Calculated properties

When intermetallic MnFe3CoNi (space group No. 6) (in the unit cell of MnFe3PdNi) is calculated with GGA-PBEsol, the magnetization M is 1.9 μ_B/atom. When Y2Si2O7 (space group No. 227) (under uniaxial strain of -1% in the [110] direction) is calculated with SCAN (remark: doubtful), the direction-averaged hole mass m_h (harmonic mean) is 1.493 m0.